DFT results

DFT (LDA) gives wurtzite BeO alloyed with Mg at 41.7% of the cation sites (zero external stress, random alloy modelled by one Be$_{28}$Mg$_{20}$O$_{48}$ SQS) (remark: not checked against measurements) a static relative permittivity ε$_{r}$ normal to c at constant strain of 8.31, a static dielectric constant along c at fixed strain of 9.32, a high-frequency dielectric constant perpendicular to the c axis of 3.08 and an ion-clamped dielectric constant parallel to c of 3.13.
r2SCAN+rVV10 gives a single W adatom on one layer of pseudomorphic Ag on Mo(110) (remark: the clean slab's structure differs between functionals; the added element's arrangement is assumed) an adatom–Ag bond length (shortest) at the most stable site of 2.71 Å, an adatom height at the lowest-energy site, relative to the outermost atom of the clean surface of 2.00 Å, an atoms-in-molecules (AIM) charge at the lowest-energy site of 0.29 e and an abs(m$_{s}$) of the adatom from Hirshfeld partitioning, lowest-energy adsorption site of 3.95 μ_B.